DFT results

crystal & symmetry & system & functional & remark & result & lab value \\
\hline
Li7TaO6 & R3 & - & rev-vdW-DF2 & - & hole mass (harmonic mean over directions) 1.182 m_e & - \\
chalcopyrite CuAlS2 & - & - & PBE+D3(BJ) & - & hole mass (harmonic mean over directions) 0.715 m_e & hole mass = 1.1 m_e (single crystal, heavy holes, topmost valence band V1, from exciton translation mass 1.0-1.3, exciton reflectivity analysis) \\
Tl4HfSnF12 & P-3m1 & - & r²SCAN+rVV10 & doubtful & hole mass (harmonic mean over directions) 2.346 m_e & - \\
TiSi3O8 & Immm & - & LDA & - & hole mass (harmonic mean over directions) 1.499 m_e & - \\
AuNaTe4 & P2/c & - & PBEsol & - & hole mass (harmonic mean over directions) 0.538 m_e & - \\
Li2SrSnS4 & I-42m & +2.4% uniaxial strain along [100], other dimensions held & PBE+D3(BJ) & - & hole mass (harmonic mean over directions) 0.766 m_e; energy relative to the unstrained cell 3.079 meV/atom; uniaxial stress, positive in tension 1.940 GPa & - \\
RbLiSO & P3m1 & - & PBE & - & hole mass (harmonic mean over directions) 2.650 m_e & - \\
In2Ga3AlN6 & Cm & biaxial ε_∥ = +1.5%, (001) plane & PBEsol & - & hole mass (harmonic mean over directions) 0.335 m_e; energy relative to the unstrained cell 4.870 meV/atom; mean in-plane stress, positive in tension 4.190 GPa & - \\
PbZnS2 & P3m1 & - & PBEsol & - & hole mass (harmonic mean over directions) 0.554 m_e & - \\
ordered Ga0.75Al0.25Sb0.25P0.25As0.5 & Pm & (001) in-plane biaxial strain of +1.5%, no out-of-plane cell relaxation & PBEsol & doubtful & hole mass (harmonic mean over directions) 0.289 m_e & - \\
LiBiTi2O6 & P4/mmm & - & PBE & doubtful & hole mass (harmonic mean over directions) 1.493 m_e & - \\
Ba4PbSn5O15 & P4/mmm & +6.75% shear strain between [100] and [001] & PBE & doubtful & hole mass (harmonic mean over directions) 1.038 m_e & - \\
Cs2InBiF6 & Fm-3m & - & AM05 & - & hole mass (harmonic mean over directions) 0.346 m_e & - \\
ordered LiTa0.5Nb0.5O3 & P4/mmm & - & LDA & doubtful & hole mass (harmonic mean over directions) 1.542 m_e & - \\
Pb2SnTiO6 & P4mm & - & PBE+U & - & hole mass (harmonic mean over directions) 0.647 m_e & - \\
Li5SbO5 & C2/m & -3% [001] uniaxial strain & PBE & - & hole mass (harmonic mean over directions) 1.408 m_e; energy relative to the unstrained cell 5.287 meV/atom; uniaxial stress, positive in tension -5.664 GPa & - \\
HfZr2SnS8 & I-4 & under 2 GPa pressure & PBEsol & - & hole mass (harmonic mean over directions) 0.506 m_e & - \\
rutile TiO2 & P42/mnm & -3% biaxial strain in the (001) plane & GFN1-xTB (tight binding) & - & hole mass (harmonic mean over directions) 0.788 m_e; energy relative to the unstrained cell 14.09 meV/atom; mean in-plane stress, positive in tension -8.673 GPa & unstrained TiO2 (anatase, I41/amd): hole mass = 0.8 m_e (298 K) \\
ordered Hf0.25Ti0.75Se1.5S0.5 & - & two-dimensional structure, at the lattice parameters of HfSn3Se6S2 & r²SCAN & - & hole mass (harmonic mean over directions) 0.161 m_e & - \\
CdSnO3 & C2/m & - & LDA & doubtful & hole mass (harmonic mean over directions) 3.625 m_e & - \\
ZrPtS2Se2 & - & sheet & GFN1-xTB (tight binding) & - & hole mass (harmonic mean over directions) 2.192 m_e & - \\
ordered Sc0.8In0.2N & R-3m & -0.5% [11-20] uniaxial strain & LDA & doubtful: the gap is so narrow that the bands may be inverted & hole mass (harmonic mean over directions) 0.377 m_e & - \\
ordered K0.5Na0.5HTe & Pm & +3.6% uniaxial deformation along [010], cell otherwise fixed & WC & - & hole mass (harmonic mean over directions) 0.533 m_e; energy relative to the unstrained cell 2.516 meV/atom; uniaxial stress, positive in tension 0.771 GPa & - \\
ordered Sc0.25Ga0.25Al0.5N & Pm & +5.4% shear deformation between [001] and [010] & PBE & doubtful & hole mass (harmonic mean over directions) 2.551 m_e & - \\
NaP2BiSe6 & P21 & (001) in-plane biaxial strain of +1%, no out-of-plane cell relaxation & PBE & - & hole mass (harmonic mean over directions) 1.287 m_e; energy relative to the unstrained cell 0.595 meV/atom; mean in-plane stress, positive in tension 0.413 GPa & - \\
ordered Si0.75Ge0.25O2 & C2 & - & SCAN & - & hole mass (harmonic mean over directions) 2.362 m_e & - \\
ordered Sc1.5Al0.5BN3 & Cm & at the lattice parameters of Ga3AlB2N6 & LDA & doubtful & hole mass (harmonic mean over directions) 2.173 m_e & - \\
ordered Mg0.25Cd0.75S0.5Se0.5 & Cm & biaxial ε_∥ = -3%, (001) plane & r²SCAN & - & hole mass (harmonic mean over directions) 0.348 m_e & - \\
MgCd3Zn2O6 & Cm & - & PBEsol+U & - & hole mass (harmonic mean over directions) 0.349 m_e & - \\
SnO & Cmc21 & - & LDA & - & hole mass (harmonic mean over directions) 0.761 m_e & - \\
Tl9Sb2AsS9 & P3m1 & biaxial ε_∥ = +3%, (11-20) plane & revPBE & doubtful & hole mass (harmonic mean over directions) 1.675 m_e & - \\
BiSbSeTe2 & - & two-dimensional structure & PBE & - & hole mass (harmonic mean over directions) 0.321 m_e & - \\